According to r2SCAN+D3(BJ), titanium molybdenum nitride (TiMo₃N₄) (P6₃/mmc, no. 194) has a mean density of states in a window of roughly ±0.4 eV centred on EF of 0.440 states/eV per atom.
According to GAM, Cs substituting for Ba in Ba2Pd4CuSn3 (P-4m2) (1 in 8) has a mean density of states in a window of roughly ±0.4 eV centred on EF of 0.581 states/eV per atom.
At the r2SCAN meta-GGA level, the Pu-Ga compound PuGa₂ (Fd3̄m, no. 227) shows a mean density of states in a window of roughly ±0.4 eV centred on EF of 1.158 states/eV per atom, a spin polarisation of the electronic states near the Fermi level of 67.22 % and a highest spin magnetic moment among all atomic sites of 5.246 μB.
At the r2SCAN+rVV10 level, a neutral Co vacancy in Co-Ga-Al compound CoGa₄Al (I4/mcm, no. 140) (periodic cell with 24 atoms) shows a mean density of states in a window of roughly ±0.4 eV centred on EF of 0.337 states/eV per atom.
At the BEEF-vdW level, Ga-site Ge (next to 1 Au and 2 Ga) in Sc-Au-Ga compound Sc₃Au₂Ga₄ (C2/m, no. 12) (1 out of 16) shows a mean density of states in a window of roughly ±0.4 eV centred on EF of 0.497 states/eV per atom.
At the rev-vdW-DF2 level, the Nb-In compound Nb₂In₅ (P4/mbm, no. 127) shows a mean density of states in a window of roughly ±0.4 eV centred on EF of 0.451 states/eV per atom.
At the HSE06 hybrid DFT level, the (112̄0) surface plane of scandium sulfide (ScS) (P6₃/mmc, no. 194) (t_film = 5.4 Å) shows a mean density of states in a window of roughly ±0.4 eV centred on EF of 0.364 states/eV per atom.
At the r2SCAN+D3(BJ) level, InTi₂N MAX phase shows a mean density of states in a window of roughly ±0.4 eV centred on EF of 0.493 states/eV per atom.